* the aqueous cleavage of the Ge-H bond of Ge(SiH3)3-H (a cluster model of SiGe) by HF, 3 further explicit waters, etchant at 1 mol/L, direct path with no adduct: B3LYP-D4/C-PCM (remark: this method missed its lab check; ωB97M-V's barriers for Ge and SiGe are far above those from measured etch rates) Gibbs free energy at 25 °C of the upper point relative to the lower point (points taken from the ωB97M-V barrier) 146.2 kJ/mol
* the gas-phase dissociative electron attachment e⁻ + Al(CH2Ph)Cl2 → Al(CH2Ph)Cl + Cl⁻: PBE0-D3(BJ)//ωB97X-D3(BJ) (remark: not checked against measurements) thermochemical threshold Eth(0 K) 1.41 eV
* electron-impact fragmentation of InHF gas into the cation InF⁺ and the atomic anion H⁻: B2GP-PLYP-D3(BJ)//ωB97X-D3(BJ) (remark: not checked against measurements) thermochemical threshold Eth(0 K) 10.11 eV
* zinc blende Al₀.₈₃Sc₀.₁₇N doped with 8.33% Ga on the cation sites, zero stress, one Al₃₆Sc₈Ga₄N₄₈ special quasirandom structure (SQS): r2SCAN+rVV10 effective coordination number of N 3.9, average bond length of N 1.923 Å
* gas-phase reaction MoOCl4 + SiH(OSiH3)3 → MoH(OSi(OSiH3)3)Cl4, second reactant: a molecular model of a hydride; surface modeled: silica: PW6B95-D3(BJ)//ωB97X-D3(BJ) (remark: not checked against measurements) Δ‡H at 298 K (singlet PES, referenced to separated reactants) 77.2 kJ/mol
* methylated a-SiO₂ representing SiOCH, with surface densities of 2.8 nm⁻² for Si-CH₃ and 1.4 nm⁻² for OH, bis(dimethylamino)dimethylsilane adsorbed, 1.45 nm² supercell: optB88-vdW//r2SCAN+rVV10 (remark: not checked against measurements; one patch of a glass that a learned potential made; the slab may have a lower form) energy of molecular adsorption, with negative values meaning bound -1.10 eV
* gas-phase protolysis CoCp2 + HI → CoCpI + CpH: transition-state theory with Eckart tunneling on PBE0-D3(BJ)//ωB97X-D3(BJ) (remark: the same calculation in ωB97M-V missed its lab check on rates; needs a change of spin, so may be far slower) log10 of the second-order rate constant (cm^3 molecule^-1 s^-1) for the S = 3/2 pathway at 100 °C in the infinite-pressure limit -18.7, log10 of the second-order rate constant (cm^3 molecule^-1 s^-1) for the S = 3/2 pathway at 200 °C in the infinite-pressure limit -17.4, log10 of the second-order rate constant (cm^3 molecule^-1 s^-1) for the S = 3/2 pathway at 300 °C in the infinite-pressure limit -16.5, log10 of the second-order rate constant (cm^3 molecule^-1 s^-1) for the S = 3/2 pathway at 400 °C in the infinite-pressure limit -15.8
* Sb interstitial in a-W₂N, optimized from starting points in the largest free-volume pockets, avg. over sites: RPBE on r2SCAN geometries (remark: the same calculation in r2SCAN missed its lab check; a learned potential made the glass; other atoms move most in some hops; the glass settled further at some sites; single hops understate the barrier to diffusion) lowest single-hop migration barrier 2.39 eV, solution energy at the easiest hop's saddle against bulk Sb 3.20 eV
* Si-O cleavage by aqueous HF/HCl in a Si(OSiH₃)₂F-OSiH₃ cluster representing SiO₂, 3 extra explicit H2O, [preassociated etchant] = 1 M, associative mechanism: B3LYP-D4/C-PCM (remark: this method missed its lab check) Gibbs free energy at 25 °C of the upper point relative to the lower point (points taken from the ωB97M-V barrier) 69.0 kJ/mol
* Si–Si bond scission by aqueous OH⁻ in SiH(GeH₃)(SiH₃)-SiH₃ (SiGe cluster model), 3 additional explicit water molecules, 1 M etchant, associative mechanism: B3LYP-D4/C-PCM (remark: this method missed its lab check) Gibbs free energy at 25 °C of the upper point relative to the lower point (points taken from the ωB97M-V barrier) 82.4 kJ/mol
* diamond cubic silicon, As interstitial, lowest-energy configuration for each charge state: HSE (remark: it may have changed its form) ε(+1/0) − E_VBM at -2% (001) biaxial strain, lowest-energy orientation 0.260 eV
* N_O in low-density a-InGaZnO₄ (5.53 g/cm³), charge 0, with N bonded to Zn at 2.02 Å, In at 2.15 Å, In at 2.17 Å, Zn at 2.21 Å: r²SCAN (remark: a learned potential made the glass) Bader charge on that N atom -1.16 e
* H-covered 3C-SiC(001)-2×1, neutral P atom on Si's site, 1.52 nm² cell: HSE06-D3(BJ)//r2SCAN+rVV10 (remark: r2SCAN+rVV10 missed its lab check; a carrier lies partly on the slab's underside; its electronic state is in doubt) layer-9-to-top-layer segregation energy, negative values favour segregation -0.48 eV, ΔE(9→3) between dimer rows, negative when favorable -0.02 eV, energy of the atom in the third layer under a dimer row relative to the ninth layer -0.06 eV, segregation energy from the ninth atomic layer to the top atomic layer, with that site's H gone to the gas as ½ H2 (negative if favourable) -1.35 eV
* (0001) face of 4H-SiC with a single OH on every outermost silicon, reaction O-H* + Ru(EtCp)2 → O-Ru(EtCp)* + EtCpH (Ru(EtCp)2 = bis(ethylcyclopentadienyl)ruthenium), 0.98 nm² supercell: rev-vdW-DF2//r2SCAN+rVV10 (remark: r2SCAN+rVV10 missed its lab check on barriers; a higher saddle may lie on the way; crowded by its periodic images; on the hexagonally stacked one of this polytype's two terraces; the saddle covers only part of the step) activation barrier relative to the adsorbed state 2.76 eV, ETS − E(separated reactants) 2.06 eV
* AlCl₂ adsorbed on the Al/Co-terminated CoAl(110) surface: RPBE//rev-vdW-DF2 (remark: the same calculation in rev-vdW-DF2 missed its lab check) formation energy w.r.t. Al(s) + HCl(g) + H₂(g) -3.11 eV
* outward migration of oxygen at the Al/Sc-terminated (111) surface of Al₃Sc, O_sub → O_ads between lowest-energy sites, starting depth ≤ 2.15 Å, weakest-bound of 4 adatoms per cell (4.6 nm⁻²), the rest coadsorbed: r2SCAN+rVV10 + harmonic transition-state theory on rescaled rev-vdW-DF2 geometries and vibrations (remark: not checked against measurements) log₁₀[k(200 °C)/s⁻¹] 11.5, log₁₀[k(300 °C)/s⁻¹] 11.8, log₁₀[k(400 °C)/s⁻¹] 11.9
* Rh on Zr's site in amorphous Ni50Zr50, mean over sites: RPBE on r2SCAN geometries (remark: not checked against measurements; a learned potential made the glass; only 2 sites gave a value) formation energy of the substitutional atom, bulk Rh and Zr references -0.56 eV
* the reaction cyclo[C(CH2CH3)(SiI)CHCHCHCH]* → cyclo[C(CH2CH3)(Si)CHCHCHCH]* + I* on Si-terminated NiSi2(111): r2SCAN+rVV10//rev-vdW-DF2 (remark: the same calculation in rev-vdW-DF2 missed its lab check) activation barrier relative to the adsorbed reactant 0.20 eV
* copper dialuminide (CuAl₂) (space group I4/mcm), Ti_Al-H_i pair, theta-phase crystal structure, 96 atomic sites per supercell: r²SCAN distance between the titanium and hydrogen atoms in the most energetically favorable arrangement found 1.87 Å
* amorphous In-Ga-Zn-O (In:Ga:Zn = 3:1:2), O atom (bonded to 3 In and 1 Zn; 3.55 Å from the defect) at interstitial H (charge -1; as a hydroxyl; nearest metals Zn at 2.5 Å, Ga at 2.9 Å, In at 2.9 Å, Ga at 2.9 Å and In at 3.0 Å): LAK on r2SCAN geometries (remark: such values missed their lab check; a learned potential made the glass; it may ionize in a larger cell; metals trap two of the electrons, and in HSE06 such forms are almost never as stable as charge +1) ¹⁷O QCC (C_Q) 1.93 MHz
* bare W(110), reaction [C2H3O2]* + Ru(EtCp)2 → EtCp* + [C2H3O2]Ru(EtCp)* (Ru(EtCp)2 = bis(ethylcyclopentadienyl)ruthenium) at a full inhibitor layer of acetic acid (bound by AcOH → C2H3O2* + ½ H2; 7.4 per nm²), less one molecule per cell,, 1.48 nm² cell: rev-vdW-DF2//r2SCAN+rVV10 (remark: not checked against measurements; from a constrained structure, not a true saddle) ETS − E(separated reactants) 6.65 eV, activation barrier relative to the adsorbed state 7.01 eV
* monoclinic ZrO₂(1̄11), hydroxylated (4.5 bridging OH per nm²), reaction O-H* + Ru(EtCp)2 → O-Ru(EtCp)* + EtCpH (Ru(EtCp)2 = bis(ethylcyclopentadienyl)ruthenium) at a full inhibitor layer of butanal (bound by butanal + H* → C4H9O*; 3.0 per nm²), less one molecule per cell,, 1.33 nm² periodic slab, gas held at 10 Pa: transition-state theory on r2SCAN+rVV10 (remark: not checked against measurements; an unconfirmed saddle; the separated products may be too high; with estimated vibrations) log10 of the net turnover frequency in s⁻¹ at 150 °C, neglecting competing reactions -18.2, log10 of the net turnover frequency in s⁻¹ at 250 °C, neglecting competing reactions -15.1, log10 of the net turnover frequency in s⁻¹ at 350 °C, neglecting competing reactions -13.0
* Lu-doped monoclinic Hf₀.₅Zr₀.₅O₂ (P21/c) with Lu on 6.25% of cation sites and charge-compensating vacancies on 1.56% of O sites, epitaxially strained to the (111) plane of the polar phase at +2% biaxial strain, in its own lowest-energy orientation, single Hf₁₅Zr₁₅Lu₂O₆₃ SQS: DFT-LDA (remark: not checked against measurements) shortest pseudocubic lattice parameter 4.925 Å, length of the middle pseudocubic axis 5.074 Å, maximum pseudocubic lattice parameter 5.280 Å
* gaseous butanal, C atom (bonded to 2 H and 2 C; C-C 1.52 Å), free molecule: r2SCAN+rVV10 length of the C–H bond 1.09 Å